Formula	System	Method	Remark	Migration barrier into a neighboring Ta vacancy [eV]
Bi on Ta's site in amorphous Ru37Ta37N26	mean over sites	PBEsol on r²SCAN geometries	not checked against measurements; a learned potential made the glass; only 2 sites gave a value; sites were chosen for an easy hop of the host's atom	0.89
amorphous TaC with one Ta atom replaced by Be	mean over sites	PBEsol on r²SCAN geometries	not checked against measurements; a learned potential made the glass; some hops don't start from their lowest state; only 2 sites gave a value; sites were chosen for an easy hop of the host's atom	0.26